First-principles data

| crystal | symmetry | case | functional | remark | result |
|---|---|---|---|---|---|
| SrTiO3 | R3m | (11-20) in-plane biaxial strain of +1.5% | DFT (PBE) | doubtful: the cells may differ in a second way, such as a distortion that only some of them made, so their differences needn't come from the stated change | mean NN distance 2.043 Å; minimum first-shell coordination distance d_min of O 1.874 Å; largest O–ligand distance in the first coordination shell 2.144 Å; lattice strain perpendicular to the (11-20) planes -0.773 % |
| Ba2ZnAsBi | Ima2 | uniaxial [100] strain of +2.4% | DFT (PBE) | - | atomic volume 35.4 Å³/atom |
| Cs2Co2Ga2O7 | C2/m | - | PBE+U | - | maximum local spin moment 2.920 Bohr magnetons |
| SbGaAlN3 | Cc | - | DFT (PBEsol) | - | D_calc 5.478 g cm⁻³; mean NN distance 1.904 Å; a-axis length 9.754 Å; unit-cell edge length b 6.344 Å; c-axis lattice parameter 5.104 Å; ∠(a, c) of the conventional cell 90.08 deg |
| O'3-NaNiO2 | C2/m | - | PBE+U | without LO-TO splitting | highest Γ-point phonon frequency 583 cm⁻¹ |
| ordered Hf0.5Zr0.5O2 | R-3m | P = 6 GPa | HSE06@PBE | - | theoretical smallest valence-to-conduction band gap at the same k-point 5.631 eV |
| CuPt-ordered GaP0.5As0.5 | R3m | (11-20) in-plane biaxial strain of +1.5% | vdW-DF2 | - | E_strain 3.696 meV per atom; avg. in-plane stress (+ = tension) 1.705 GPa |
| Mg2Zn3O5 | R3m | -0.8% biaxial strain in the (0001) plane | DFT (PBE) | - | atomic volume 12.2 Å³/atom |
| HfSi2O6 | C222 | - | DFT-LDA | - | atomic volume 16.7 Å³/atom |
| ordered Sn0.1Ge0.8Si0.1 | Cm | (001) in-plane biaxial strain of +3% | DFT (PBE) | - | theoretical VBM–CBM gap 0.00 eV |
| Li3Ag | I4/mmm | - | PW91 | - | electronic DOS in a window of about ±0.2 eV centered on the Fermi energy 0.371 states/eV per atom |
| W4Mo3N7 | P-6m2 | (11-20) in-plane biaxial strain of -1.2% | r2SCAN meta-GGA | - | electronic DOS in a window of about ±0.4 eV centered on the Fermi energy 0.529 states/eV per atom; E_strain 7.380 meV per atom; avg. in-plane stress (+ = tension) -9.730 GPa |